* α-cristobalite SiO2(101) with 4.9 single silanols per nm², band of the Si-O stretch of OH bonded to Si (mixed with the motion of the slab's own bonds; the higher in wavenumber of 2 such; one mode per cell) at the reacting site before the step O-Hf(C5H5)(NMe2)2* → O-HfH(C5H5)(NMe2)* + MeN=CH2 (earlier: HfCp(NMe2)3 binds at O-H and loses NMe2 as HNMe2), 1.6 nm² cell: r2SCAN+rVV10 (remark: such values missed their lab check in r2SCAN+rVV10) harmonic wavenumber 976 cm-1, harmonic wavenumber with D in place of H 966 cm-1